Calculated properties

Within DLPNO-CCSD(T)/CBS//B3LYP-D4 plus ωB97M-V/SMD solvation, the transformation of S(O)2(OH)(OOH) plus SiH(SiH3)(OSiH3)2 into H2SO4 plus Si(OH)(SiH3)(OSiH3)2 under aqueous conditions (undissociated species, c = 1 mol/L, pure H2O as implicit solvent only) (remark: checked against only a few measurements) is found to have a reaction free energy at 25 °C of -480.3 kJ/mol.
Within ωB97M-V/C-PCM//B3LYP-D4, the reaction between H2O2 and In(OH)2(OInF2(H2O))(H2O) in water yielding InF2(OOH)(H2O) and In(OH)3(H2O) (undissociated species, c = 1 mol/L, pure H2O as implicit solvent only) (remark: checked against only a few measurements) is found to have a reaction free energy at 25 °C of 61.3 kJ/mol.
Within PBE0-D3(BJ)/SMD//B3LYP-D4, the transformation of NH2OH plus SiH(OH)(SiH3)2 into Si(OH)(ONH2)(SiH3)2 plus H2 under aqueous conditions (undissociated species, c = 1 mol/L, pure H2O as implicit solvent only) (remark: checked against only a few measurements) is found to have a reaction free energy at 25 °C of -55.5 kJ/mol.
Within ωB97M-V/SMD//B3LYP-D4, the transformation of HF plus SiF3(CH2OH) into CH3OH plus SiF4 under aqueous conditions (undissociated species, c = 1 mol/L, pure H2O as implicit solvent only) (remark: checked against only a few measurements; the continuum hydrates HF too weakly) is found to have a reaction free energy at 25 °C of -121.8 kJ/mol and an electronic reaction energy of -121.4 kJ/mol.